K2RuO2F4 [C2/m] was studied in HSE06, where its enthalpy of formation equals -2.00 eV/atom.

Within PET-OMAD-S+D3(BJ) (machine-learned potential), monoclinic Cd2Zn3S2Te3 [Cm, No. 8] is found to have an enthalpy of formation of -0.46 eV/atom.

Within r2SCAN, tetragonal GaSr3 [P4/mmm, No. 123] is found to have an enthalpy of formation of -0.21 eV/atom.

tetragonal GaAuS2 [I-42d, No. 122] was studied in PET-MAD-S 1.6+D3(BJ) (machine-learned potential), where its enthalpy of formation equals -0.49 eV/atom.

Within HSE06, hexagonal VTaGe [P-62m, No. 189] (remark: doubtful) is found to have an enthalpy of formation of -0.57 eV/atom.

Within LDA, PbSiGe2 [Amm2] (remark: doubtful: it includes the strain energy of another functional's geometry) is found to have an enthalpy of formation of 0.20 eV/atom.

Within PBEsol, orthorhombic Co2WY2 [Immm, No. 71] is found to have an enthalpy of formation of -0.09 eV/atom.

Cd4S3Se [P3m1] was studied in r2SCAN (remark: doubtful: it includes the strain energy of another functional's geometry), where its enthalpy of formation equals -0.78 eV/atom.